Calculated properties

When SnMg$_2$Ge$_2$O$_8$ in No. 12 is calculated with DFT (r2SCAN), the density is 5.154 g cm⁻³, the avg. NN distance r$_{NN}$ is 1.937 angstrom, the unit-cell edge length a is 10.42 angstrom, the length of lattice vector b is 5.760 angstrom, the lattice constant c is 5.061 angstrom and the conventional-cell β is 110.9 degrees.